DFT results

Q: What does PBE0 give for ScZnInO4 [R3m, rhombohedral] (under uniaxial strain of -1.6% in the [11-20] direction)?
A: The calculated bandgap energy is 4.17 eV.

Q: What does GGA-PBEsol give for Au2Ag [P63/mmc]?
A: The calculated bandgap energy is 0.00 eV.

Task: estimate the GW (G₀W₀@PBE) result for HCdOCl [P63mc, hexagonal] (under uniaxial strain of +2.4% in the [11-20] direction).
Answer: calculated bandgap energy 4.18 eV

Q: What does GGA-PBE give for CrAl5 [P6322, hexagonal] (ε_biax = -1.5% in the (0001) plane)?
A: The calculated bandgap energy is 0.00 eV.

Q: What does GGA-PBE give for Li2MnCl4 [Cmmm, orthorhombic]?
A: The calculated bandgap energy is 1.99 eV.

Q: What does HSE06@PBE give for ordered Cd0.5Zn0.5Te [R3m, rhombohedral] (+1.12% shear, axes [1-100] and [11-20])?
A: The calculated bandgap energy is 1.51 eV.

Task: estimate the rev-vdW-DF2 result for SnPb3Br8 [P-6m2, hexagonal].
Answer: calculated bandgap energy 2.32 eV

Q: What does HSE give for PbHg4SeTe4 [R3m]?
A: The calculated bandgap energy is 0.17 eV.